Simulation summary

In-Ga-O in the amorphous phase (In:Ga at. ratio 1:1), Ga atom (neighbours O at 1.81, 1.84 and 1.92 Å; H at 1.60 Å; nearest metal Ga at 2.93 Å; 1.6 Å from the defect) at an O vacancy holding two H (charge 0; as two H on metals; the missing O was bonded to 1 In and 2 Ga; nearest metals Ga at 1.8 Å, In at 2.1 Å, Ga at 2.9 Å, Ga at 3.0 Å and Ga at 3.3 Å)
functional: LAK ΔSCF on r2SCAN geometries
remark: not checked against measurements; a learned potential made the glass; includes a lasting rearrangement of the glass
ΔBE(Ga 2p) relative to the Ga mean in the defect-free film: -0.30 eV

low-density a-InGaZnO₄ (ρ = 5.24 g/cm³), Ga atom (neighbours O at 1.80, 1.85, 1.87 and 1.99 Å; nearest metal Zn at 2.86 Å; 2.53 Å from the defect) at an O vacancy (charge +2; the missing O was bonded to 1 In, 1 Ga and 1 Zn; nearest metals In at 1.8 Å, Zn at 2.1 Å, Ga at 2.5 Å, Zn at 2.8 Å and Zn at 3.1 Å)
functional: LAK ΔSCF on r2SCAN geometries
remark: not checked against measurements; a learned potential made the glass; includes a lasting rearrangement of the glass; without the cell's charged background, about 0.2 eV higher per unit of positive charge
ΔBE(Ga 2p) relative to the Ga mean in the defect-free film: 0.52 eV

amorphous In-Ga oxide (In:Ga = 3:1), Ga atom (neighbours O at 1.81, 1.85 and 1.86 Å; H at 1.64 Å; nearest metal In at 3.07 Å; 1.63 Å from the defect) at an O vacancy holding one H (charge -1; as H on metal; the missing O was bonded to 3 In and 1 Ga; nearest metals Ga at 1.6 Å, In at 2.3 Å, In at 2.6 Å, In at 3.0 Å and In at 3.6 Å)
functional: HSE06 ΔSCF on r2SCAN geometries
remark: not checked against measurements; a learned potential made the glass; it may ionize in a larger cell; metals trap two of the electrons, and in HSE06 such forms are almost never as stable as charge +1; without the cell's charged background, about 0.2 eV higher per unit of positive charge
ΔBE(Ga 2p) relative to the Ga mean in the defect-free film: 0.05 eV

amorphous InGaZnO_x (In/Ga/Zn molar ratio 2/2/1), Ga atom (neighbours O at 1.86, 1.88, 1.89, 2.02 and 2.08 Å; nearest metal Ga at 3.03 Å; 2.83 Å from the defect) at interstitial H (charge +1; as a hydroxyl; nearest metals Ga at 2.5 Å, In at 2.7 Å, Ga at 2.8 Å, Zn at 2.8 Å and In at 2.9 Å)
functional: HSE06 ΔSCF on r2SCAN geometries
remark: not checked against measurements; a learned potential made the glass; without the cell's charged background, about 0.2 eV higher per unit of positive charge
ΔBE(Ga 2p) relative to the Ga mean in the defect-free film: 0.67 eV

zinc-blende GaAs in F-43m, As on Ga's site next to interstitial H, charge -1, atom: Ga with 4 As at 2.41 to 2.48 Å, 4.5 Å from the defect
functional: HSE06 ΔSCF on r2SCAN geometries
remark: such values missed their lab check, which had only other elements; one k-point can split like atoms by about 0.3 eV
change in gallium 2p binding energy from its perfect-crystal value: -0.37 eV

beta-gallium sesquioxide in C2/m, tellurium on the oxygen site, charge 0, on the O site with 3 Ga at 1.84 to 1.94 Å, atom: Ga with 3 O at 1.82 to 1.85 Å and 1 Te at 2.43 Å, 2.4 Å from the defect
functional: r2SCAN ΔSCF
remark: such values missed their lab check, which had only other elements
gallium 2p core-electron binding energy minus its value at the same site in the defect-free lattice: 0.14 eV
Ga 2p BE shift referenced to the mean over Ga sites in the pristine host: 0.19 eV
Ga 2p BE shift due to initial-state effects, relative to the same lattice site in the pristine bulk: 0.57 eV
final-state relaxation contribution to the Ga 2p BE shift from the perfect-lattice value at the same site: -0.43 eV

amorphous InGaZnO_x (In/Ga/Zn molar ratio 5/1/6), Ga atom (neighbours O at 1.83, 1.86 and 1.88 Å; H at 1.57 Å; nearest metal In at 3.05 Å; 1.57 Å from the defect) at an O vacancy holding one H (charge -1; as H on metal; the missing O was bonded to 1 In, 1 Ga and 1 Zn; nearest metals In at 1.7 Å, In at 2.0 Å, In at 2.3 Å, Zn at 2.3 Å and Zn at 3.7 Å)
functional: r2SCAN ΔSCF
remark: not checked against measurements; a learned potential made the glass; the structure isn't a minimum in HSE06; metals trap two of the electrons, and in HSE06 such forms are almost never as stable as charge +1; without the cell's charged background, about 0.2 eV higher per unit of positive charge
ΔBE(Ga 2p) relative to the Ga mean in the defect-free film: 0.00 eV

amorphous Al2O3 on amorphous InGa3Zn2O8, Ga atom (bonded to 4 O at 1.81 to 1.90 Å; 0.5 Å into the amorphous InGa3Zn2O8 from the interface) in a stack
functional: r2SCAN ΔSCF on HSE06 geometries
remark: atoms' shifts narrowly missed their lab check; one small model of the interface
ΔEB(Ga 2p) referenced to the average line position inside the a-InGa₃Zn₂O₈ layer: 0.12 eV

amorphous In-Ga-Zn oxide (In:Ga:Zn = 1:1:2), Ga atom (neighbours O at 1.79, 1.84, 1.92 and 1.95 Å; nearest metal Zn at 2.73 Å; 2.45 Å from the defect) at interstitial H (charge +1; as a hydroxyl; nearest metals Ga at 2.5 Å, Zn at 2.6 Å, Zn at 2.6 Å, Ga at 2.7 Å and In at 2.7 Å)
functional: HSE06 ΔSCF on r2SCAN geometries
remark: not checked against measurements; a learned potential made the glass; without the cell's charged background, about 0.2 eV higher per unit of positive charge
ΔBE(Ga 2p) relative to the Ga mean in the defect-free film: 0.15 eV

Ga-Zn-O in the amorphous phase (Ga:Zn at. ratio 1:5), Ga atom (neighbours O at 1.83, 1.86, 1.86 and 1.89 Å; nearest metal Zn at 2.83 Å), quenched, defect-free, sample ID 2
functional: r2SCAN ΔSCF
remark: not checked against measurements; a learned potential made the glass
ΔBE(Ga 2p) relative to the Ga mean in the defect-free film: 0.08 eV

amorphous In-Ga-Zn oxide (In:Ga:Zn = 4:1:1), Ga atom (neighbours O at 1.83, 1.83, 1.84 and 1.92 Å; nearest metal In at 2.93 Å), defect-free, quenched sample 4
functional: r2SCAN ΔSCF
remark: not checked against measurements; a learned potential made the glass
ΔBE(Ga 2p) relative to the Ga mean in the defect-free film: 0.16 eV

amorphous InGaZnO_x (In/Ga/Zn molar ratio 1/2/1), Ga atom (neighbours O at 1.79, 1.83, 1.88 and 1.90 Å; nearest metal In at 2.91 Å), quenched, defect-free, sample ID 3
functional: r2SCAN ΔSCF
remark: not checked against measurements; a learned potential made the glass
ΔBE(Ga 2p) relative to the Ga mean in the defect-free film: -0.02 eV